Simulation summary

SevenNet-l3i5 (machine-learned potential) predicts that Ni10SiGe in P-1 has a transverse speed of sound in a polycrystal of 2.671 km/s and an elastic Debye temperature of 402.9 K.

r²SCAN gives Sr2Ra4Se3S3 in C2 a transverse speed of sound in a polycrystal of 2.068 km/s and an elastic Debye temperature of 208.6 K.

GGA-PBEsol predicts that HgCu2SiS4 in Pc has a transverse speed of sound in a polycrystal of 2.364 km/s and an elastic Debye temperature of 297.1 K.

r²SCAN gives EuVNiAs2 (europium vanadium nickel arsenide) in I-4m2 a transverse speed of sound in a polycrystal of 2.155 km/s and an elastic Debye temperature of 269.0 K.

PET-OMat-S (machine-learned potential) predicts that GaRu4Sr2GeAs2 in Amm2 has a transverse speed of sound in a polycrystal of 2.642 km/s and an elastic Debye temperature of 321.6 K.

LDA gives VCu2LiSe2S2 in P2 a transverse speed of sound in a polycrystal of 1.777 km/s and an elastic Debye temperature of 215.9 K.

HSE predicts that Ti2Rh4SiGe in Cmmm has a transverse speed of sound in a polycrystal of 3.166 km/s and an elastic Debye temperature of 441.8 K.

HSE predicts that NaZnCdAlSe3S in P1 has a transverse speed of sound in a polycrystal of 2.064 km/s and an elastic Debye temperature of 235.2 K.

GGA-PBEsol predicts that GaB3PAs3 in Cm has a transverse speed of sound in a polycrystal of 4.407 km/s and an elastic Debye temperature of 586.5 K.

HISS+SOC gives Au2RbPS4 in I222 a transverse speed of sound in a polycrystal of 1.218 km/s and an elastic Debye temperature of 135.3 K.

SevenNet-l3i5 (machine-learned potential) gives La4SeS3Cl4 in Pm a transverse speed of sound in a polycrystal of 2.064 km/s and an elastic Debye temperature of 237.2 K.

PET-OMat-S+D3(BJ) (machine-learned potential) gives Rb2SnGeSbBi in Cm a transverse speed of sound in a polycrystal of 1.577 km/s and an elastic Debye temperature of 156.9 K.